Crystal, System, Method, Remark, μ_Ba in the PAW sphere at defect charge state q = +3 [Bohr magnetons], μ_Ba in the PAW sphere at defect charge state q = +2 [Bohr magnetons], μ_Ba in the PAW sphere at defect charge state q = +1 [Bohr magnetons]
zircon-type HfSiO₄, substitutional Ba on the Si site (Ba(Si)), r2SCAN meta-GGA, the spin is unsure, 0.00, 0.05, 0.06